{"formula": "MoCrB4", "sg": "R-3m", "case": "P substituting for B (site 4 of 4), 12.5% P", "xc": "DFT-LDA", "density of states within about 0.4 eV of the Fermi level [states/eV per atom]": 0.473}